DFT results

According to HSE06 ΔSCF, an O atom (bonded to 1 H at 0.96 Å and 1 Si at 1.61 Å with an angle of 120°; 5.4 Å into the amorphous SiO2 from the interface) in a stack of SiO2/Si(001) under 1.5% biaxial compressive strain (remark: atoms' shifts narrowly missed their lab check; one small model of the interface) has an O 1s XPS peak shift towards higher binding energy from the average position inside the amorphous SiO2 of -0.13 eV.
According to r2SCAN, Mg at the Σ3 (112)[1-10] symmetric tilt grain boundary in bcc Mo (one solute atom per 0.73 nm²) (remark: not checked against measurements) has a free-surface segregation energy, ΔE_seg^FS, relative to substitutional solute in bulk Mo, for the lowest-energy site on either fracture surface (negative = segregation favored) of -1.58 eV.
At the LAK on r2SCAN geometries level, an O atom (bonded to 2 Ga and 2 Zn; to 2 Ga and 1 Zn without the defect; 3.19 Å from the defect) at an O vacancy (charge 0; the missing O was bonded to 1 In and 2 Ga; nearest metals Ga at 1.6 Å, In at 1.7 Å, Ga at 2.5 Å, Zn at 3.0 Å and Ga at 3.5 Å) in underdense amorphous InGaZnO4 of density 5.53 g/cm³ (remark: such values missed their lab check; a learned potential made the glass) shows a nuclear quadrupole coupling constant C_Q of ¹⁷O of 3.55 MHz.
According to transition-state theory on optB88-vdW//r2SCAN+rVV10, tricarbonyl(trimethylenemethane)ruthenium adsorbed on a full inhibitor layer of acetylacetone (enol) (bound by Hacac → C5H7O2* + ½ H2; 2.7 per nm²), less one molecule per cell, on bare Co(0001) (1.47 nm² cell, gas at 10 Pa) (remark: not checked against measurements; the inhibitors move aside, over an unknown barrier; with estimated vibrations) has a log10(equilibrium coverage) of the molecularly adsorbed species at 250 °C, as a fraction of sites and with reactions neglected of 0.0.
According to ωB97M-V//r2SCAN+rVV10, the etch step (*O)SiF3 + H2O(g) → *OH + SiF3(OH)(g) (H2O breaking the last Si-O back bond; once the site has reacted with 1 HF) on OH-terminated α-quartz SiO2(0001) (9.7 geminal silanols/nm²) (1.44 nm² cell) (remark: r2SCAN+rVV10 missed its lab check on barriers) has an E(TS) − E(adsorbed state) of 1.33 eV, an E_TS relative to the separated reactants of 0.94 eV, a reverse barrier height referenced to the adsorbed products of 1.26 eV and a highest overall barrier between any state and a later state, with the desorption step counted of 1.33 eV.
According to scalar-relativistic r2SCAN, an isolated pair of neutral Be and Cs atoms (lowest electronic state found, spin-unrestricted) has a number of excess majority-spin electrons at a distance of 1.5 Å of 3, a number of excess majority-spin electrons at a distance of 1.6 Å of 3, a number of excess majority-spin electrons at a distance of 1.8 Å of 3, a number of excess majority-spin electrons at a distance of 2 Å of 3, a number of excess majority-spin electrons at a distance of 2.2 Å of 1 and a number of excess majority-spin electrons at a distance of 2.4 Å of 1.
At the ωB97X-D3(BJ) level, gaseous NHBr⁻ (triplet, in loosely held pieces, anion of: bromohydridonitrogen) shows a Hirshfeld atomic charge of N of -0.21 e, a Hirshfeld atomic charge of H of 0.07 e, a Hirshfeld atomic charge of Br of -0.85 e, a N Hirshfeld spin population of 1.90, a H Hirshfeld spin population of 0.10 and a Br Hirshfeld spin population of 0.00.
According to CCSD(T)//ωB97X-D3(BJ), dissociative electron attachment to gas-phase Co(CO)2(NO) producing Co(CO)(NO)⁻ and CO (remark: not checked against measurements; some of this molecule's thresholds have a large triples correction) has a thermochemical onset at 0 K of 0.08 eV.
According to DD-r2SCAN + one-dimensional multiphonon theory with HSE06 coupling, Re on Zr's site in monoclinic ZrO2 (space group P21/c) (net spin 2 μB at charge +1 and 3 μB at charge 0) (remark: a lower electronic state was found; from an extrapolated curve; other routes probably dominate; near or past the s-wave limit, so it only shows fast capture; depends on where the coupling is taken; such values missed their lab check badly, and real capture can be far faster) has a direct NMP electron capture cross section, 300 K, charge state +1 of 1.2e-16 cm².
According to ωB97M-V//PBE0-D3(BJ), the gas-phase reaction CuF → Cu + F has a BDE at 298 K of 414.4 kJ mol⁻¹, a Gibbs free energy change of the reaction at 298 K and 1 bar of 385 kJ mol⁻¹, a Gibbs free energy change of the reaction at 500 K and 1 bar of 365 kJ mol⁻¹ and a Gibbs free energy change of the reaction at 700 K and 1 bar of 344 kJ mol⁻¹.
At the optB88-vdW//rev-vdW-DF2 level, the reaction Al(CH3)2BrCl* → Al(CH3)2Cl* + Br* on Al/Sc-terminated Al3Sc(111) (remark: the same calculation in rev-vdW-DF2 missed its lab check) shows an E_a from the adsorbed reactant of 0.10 eV.
According to ωB97M-V//ωB97X-D3(BJ), gaseous MoF4(SMe) (name: tetrafluoro(methanethiolato)molybdenum) (remark: not checked against measurements) has an EA (adiabatic) of 2.85 eV.